Calculated properties

Within r2SCAN+rVV10, Al1 Cd2 Li1 Te4 (Pmn2₁) is found to have a magnetic moment per atom of 0.0 μB per atom.

Within vdW-DF3-opt2, Ga2 Hg1 Se2 (R3̄m) is found to have a magnetic moment per atom of 0.0 μB per atom.